Computed values

Task: estimate the MACE-MPA-0 (machine-learned potential) result for YNaSSe (R3m, no. 160).
Answer: min. optical phonon freq. at Γ (imag. as negative) 117.1 cm⁻¹

Q: What does PBEsol give for GaIn5P6 (C2, no. 5)?
A: The min. optical phonon freq. at Γ (imag. as negative) is 65.66 cm⁻¹.

Task: estimate the PBEsol result for Zr2Mn2CGe2 (I4/mmm, no. 139).
Answer: min. optical phonon freq. at Γ (imag. as negative) 113.8 cm⁻¹

Q: What does PET-OMat-S (machine-learned potential) give for Ti2V2W3 (R-3m)?
A: The min. optical phonon freq. at Γ (imag. as negative) is 106.6 cm⁻¹.

Task: estimate the PBEsol result for Ru3Ir3Co (R3m).
Answer: min. optical phonon freq. at Γ (imag. as negative) 62.03 cm⁻¹

Q: What does PBEsol give for SnAlS2 (R-3m, no. 166)?
A: The min. optical phonon freq. at Γ (imag. as negative) is 14.18 cm⁻¹.

Task: estimate the SevenNet-l3i5 (machine-learned potential) result for Mo4WGe10 (Fmmm, no. 69).
Answer: min. optical phonon freq. at Γ (imag. as negative) 38.29 cm⁻¹

Q: What does PET-OMat-S (machine-learned potential) give for SrAsH (P21/m)?
A: The min. optical phonon freq. at Γ (imag. as negative) is 56.60 cm⁻¹.